Computed values

[r²SCAN+rVV10] cubic lithium selenide (111)/t-HfO2(101) interface: interface separation energy = 0.715 J m⁻², shortest film–substrate distance = 1.87 Å, interface dipole = -1.09 eV
[r²SCAN+rVV10] Pm-3m YMg(100) on I4/m Ti5Te4(110): interface separation energy = 1.63 J m⁻², shortest film–substrate distance = 2.93 Å, Φ(YMg) − Φ(Ti5Te4) = -0.770 eV
[r²SCAN+rVV10] rhombohedral antimony telluride (0001)/monoclinic HZO(001) [ferroelectric hafnia (100)] interface: interface separation energy = 0.342 J m⁻², shortest film–substrate distance = 3.21 Å, interface dipole = -0.389 eV
[r²SCAN+rVV10 with HSE06 band edges] I4/mmm Nd2O2Te(101) on Pmn21 AgCd2GaS4(010) (remark: 4f levels left out): Ev(Nd2O2Te) - Ev(AgCd2GaS4) = 1.47 eV, Ec(Nd2O2Te) - Ec(AgCd2GaS4) = 1.41 eV
[r²SCAN with HSE06 band edges] La3Ni on amorphous hafnium oxide (remark: a learned potential made the glass; doubtful): p-SBH = 4.52 eV
[r²SCAN+rVV10] Ima2 Ba2In2O5(100) on P4/nmm CaHBr(001): interface separation energy = 0.479 J m⁻², shortest film–substrate distance = 2.30 Å, interface dipole = -0.756 eV
[r²SCAN+rVV10] cubic sodium bromide (100)/tetragonal BaZrN2(001) interface: interface separation energy = 0.650 J m⁻², shortest film–substrate distance = 2.81 Å, interface dipole = 1.81 eV
[r2SCAN meta-GGA] AlCd on amorphous alumina (remark: a learned potential made the glass): separated-electrode WF = 4.06 eV, work of separation with slabs frozen at the interface geometry = 1.13 J m⁻²
[r²SCAN+rVV10] bct indium(001)/tetragonal tungsten disilicide (001) interface: interface separation energy = 1.83 J m⁻², shortest film–substrate distance = 2.91 Å, Φ(In) − Φ(WSi2) = -0.642 eV
[r²SCAN+rVV10] P-6m2 WC(10-10) on Pm-3m PbTiO3(100), fit 2 (remark: this method failed a lab check: work of separation): interface separation energy = 1.04 J m⁻²
[r²SCAN+rVV10] tetragonal Ti5Si4(001)/tetragonal palladium sulfide (100) interface (remark: this method failed a lab check: work of separation): interface separation energy = 3.57 J m⁻²
[r²SCAN+rVV10] silver(001)/fluorite-type lead fluoride (110): interfacial spacing d = 2.67 Å
[r²SCAN+rVV10 with HSE06 band edges] trigonal neodymium oxyselenide (0001)/monoclinic lanthanum disilicate (001) heterostructure (remark: 4f levels left out): Ev(Nd2O2Se) - Ev(La2Si2O7) = 2.79 eV, Ec(Nd2O2Se) - Ec(La2Si2O7) = -1.17 eV
[r²SCAN+rVV10 with HSE06 band edges] orthorhombic calcium bromide (100)/cubic indium phosphide (111)B heterostructure: Ev(CaBr2) - Ev(InP) = -2.36 eV, Ec(CaBr2) - Ec(InP) = 2.15 eV
[r²SCAN+rVV10] tetragonal titanium diantimonide (101)/cubic titanium carbide (100) interface: interface separation energy = 1.44 J m⁻², shortest film–substrate distance = 2.05 Å, Φ(TiSb2) − Φ(TiC) = -0.157 eV
[r²SCAN+rVV10] tetragonal Ca4As2O(001)/cubic indium arsenide (110) interface: interface separation energy = 0.512 J m⁻², shortest film–substrate distance = 2.94 Å, interface dipole = -1.36 eV